Simulation summary

Crystal, Symmetry, Theory, Remark, Result
NaSbO3/BiAlO3 on La0.5Y0.5AlO3(001), -, a dielectric-dependent hybrid with spin–orbit coupling, this method failed a lab check: barrier for electrons, barrier height for electrons going from NaSbO3 to BiAlO3 0.762 eV
"Fm-3m LiF(100) on F-43m SiGe(110), fit 2", -, r²SCAN+rVV10 with HSE06 band edges, -, barrier height for holes going from LiF to SiGe -4.49 eV; barrier height for electrons going from SiGe to LiF 6.35 eV
SiH/ZrSe2 bilayer, -, r²SCAN+rVV10 with HSE06 band edges, -, barrier height for electrons going from ZrSe2 to SiH 2.29 eV
ScYO3, #148, r2SCAN, -, misfit strain for the best symmetry-preserving match to GaN(0001) 0.5 %; MCIA on GaN(0001) (mismatch ≤ 2%) 26 Å²; misfit strain ε on the GaN(0001) substrate (optimal simple match with symmetry preserved) 0.5 %; epitaxial strain on GaN(0001) (best simple match) 0.5 %